Calculated properties

With transition-state theory on PBE0-D3(BJ), we obtain for the gas-phase reaction SiH3(NiPr2) + NH3 → SiH2(NH2)(NiPr2) + H2 (remark: not checked against measurements; the barrier from the reactants' complex may be much higher) a decadic logarithm of the rate per molecule (s⁻¹) at T = 200 °C with 100 Pa of the co-reactant of -13.7, a decadic logarithm of the rate per molecule (s⁻¹) at T = 300 °C with 100 Pa of the co-reactant of -11.0 and a decadic logarithm of the rate per molecule (s⁻¹) at T = 400 °C with 100 Pa of the co-reactant of -9.1.

Calculations on an O atom (bonded to 1 Ga and 2 Zn; 2.62 Å from the defect) at an O vacancy holding one H (charge -1; as H on metal; the missing O was bonded to 1 Ga and 3 Zn; nearest metals Zn at 1.4 Å, Zn at 1.4 Å, Zn at 1.6 Å, Zn at 3.4 Å and Zn at 3.4 Å) in amorphous oxide with a metal composition of In:Ga:Zn = 1:3:6 with LAK on r2SCAN geometries (remark: such values missed their lab check; a learned potential made the glass; metals trap two of the electrons, and in HSE06 such forms are almost never as stable as charge +1) yield a ¹⁷O QCC (C_Q) of 4.48 MHz.

Calculations on the reaction [C8H17O3P]H* + RuO4 → [C8H17O3P]ORuO2(OH)* at a full inhibitor layer of octylphosphonic acid (bound by OctPO3H2 + OH* → PC8H18O3* + H2O; 4.1 per nm²), less one molecule per cell, on a-SiO₂ (4.1 OH/nm²) (1.45 nm² cell) with optB88-vdW//r2SCAN+rVV10 (remark: not checked against measurements; an unconfirmed saddle; one patch of a glass that a learned potential made; the reference layer relaxed to a lower form; the slab has a lower form) yield a transition-state energy referenced to the reactants at infinite separation of 0.68 eV and a surface reaction barrier starting from the adsorbed state of 1.27 eV.

Calculations on an O atom (bonded to 2 In and 1 Zn at 1.87 to 2.13 Å) in amorphous In-Ga-Zn oxide (In:Ga:Zn = 4:2:3) (defect-free, quenched sample 5) with HSE06 on r2SCAN geometries (remark: such values missed their lab check; a learned potential made the glass) yield a ¹⁷O QCC (C_Q) of 4.36 MHz.

Calculations on N,N-dimethylaniline adsorbed on a-Si₃N₄ with 4.3 NH₂/nm² and 4.3 NH/nm² (1.16 nm² cell, gas at 10 Pa) with transition-state theory on optB88-vdW//r2SCAN+rVV10 (remark: not checked against measurements; one patch of a glass that a learned potential made; the reference surface relaxed to a lower form; the slab has a lower form) yield a common logarithm of the fraction of sites occupied by the intact molecule at equilibrium at 250 °C, disregarding reactions of -5.3.

With PBEsol, we obtain for the band of the bend of OH bonded to Hf (mixed with the bend of OH bonded to two Hf; the lower in wavenumber of 2 such; one mode per cell) on amorphous HfO₂ with a surface OH density of 6.7 nm⁻² (1.2 nm² cell) (remark: not checked against measurements; one small patch, and a learned potential made the glass) an IR intensity per cell with the field normal to the surface of 8.9 km/mol.

Calculations on a two-atom system of uncharged As and Kr in free space (lowest electronic state found, relative to the separate atoms) with scalar-relativistic r2SCAN (remark: not checked against measurements) yield a pair potential V(r) at r = 3.5 Å of 0.046 eV and a pair potential V(r) at r = 3.75 Å of 0.012 eV.

With r2SCAN with semicore states, we obtain for an In atom (bonded to 6 O at 2.05 to 2.28 Å) in InGaZnO₄ (amorphous, quench rate = 270 K/ps) (defect-free, quenched sample 4) (remark: such values missed their lab check, which had only other elements; a learned potential made the glass) a ¹¹⁵In NMR quadrupolar coupling parameter C_Q of -263 MHz.